First-principles data

formula  symmetry  method  result
Al$_{3}$AuSr$_{3}$Si$_{2}$  P-62m  r2SCAN  electrons per atom (filled shells, Au 5d) 9.6; band centre from the Fermi level (filled shells, Au 5d) -5.28 eV; electrons per atom (filled shells, Al 3p) 2.4; band centre from the Fermi level (filled shells, Al 3p) -3.02 eV; electrons per atom (filled shells, Si 3p) 3.6; band centre from the Fermi level (filled shells, Si 3p) -2.04 eV
WNaCs$_{2}$Cl$_{6}$  Fm-3m  r²SCAN+U+rVV10  electrons per atom (filled shells, Cs 5p) 6.0; band centre from the valence band top (filled shells, Cs 5p) -7.11 eV; electrons per atom (filled shells, W 5d) 4.4; band centre from the valence band top (filled shells, W 5d) -2.66 eV; electrons per atom (filled shells, Cl 3p) 5.6; band centre from the valence band top (filled shells, Cl 3p) -2.69 eV